## Cd2ZnS2Se in P3m1, trigonal, under an applied pressure of 1.5 GPa
Stillinger-Weber (force field) results
wavenumber of the lowest-lying optical phonon at the Brillouin zone centre (negative if imaginary): 73.34 cm-1